Q: What does transition-state theory on optB88-vdW//r2SCAN+rVV10 give for the reaction O-H* + WF6 → O-WF5* + HF at a full inhibitor layer of acetic acid (bound by AcOH + OH* → C2H3O2* + H2O; 3.4 per nm²), less one molecule per cell, on amorphous SiO2 with 4.1 OH/nm² (1.45 nm² supercell, gas pressure 10 Pa) (remark: not checked against measurements; one patch of a glass that a learned potential made; the slab has a lower form; with estimated vibrations)?
A: The base-10 logarithm of the per-site net rate in s⁻¹ at 250 °C, assuming no competing reactions is -4.1, the base-10 logarithm of the per-site net rate in s⁻¹ at 400 °C, assuming no competing reactions is -3.2 and the base-10 logarithm of the per-site net rate in s⁻¹ at 550 °C, assuming no competing reactions is -2.5.